| Formula | Space group | Case | Functional | Remark | Result |
|---|---|---|---|---|---|
| ordered Hf₀.₅Zr₀.₅O₂ | #7 | fluorine–scandium defect pair (F_O–Sc_Hf), polar orthorhombic phase, Hf and Zr in alternate (001) planes, charge +1, spin 1/2, on the O site with 2 Hf and 1 Zr at a mean 2.11 Å, about C1 symmetry, nucleus: F with 1 Sc at 2.15 Å, 1 Hf at 2.26 Å and 1 Zr at 2.27 Å, part of the defect, 2.95 Å from the atom with the most spin | PBEsol on HSE06 geometries | a lower, rearranged state exists | Voronoi atomic spin population ρ 0.000 electrons |
| wurtzite GaN | #186 | iron–scandium defect pair (Fe_Ga–Sc_Ga), charge +1, spin 2, about C1 symmetry, nucleus: Fe with 4 N at 1.87 to 1.94 Å, part of the defect and with the most spin | DFT-HSE06 | - | Voronoi atomic spin population ρ 3.743 electrons; s-orbital spin population in the atom's PAW sphere 0.020 electrons; p-orbital spin population in the atom's PAW sphere 0.068 electrons; d-orbital spin population in the atom's PAW sphere 3.575 electrons |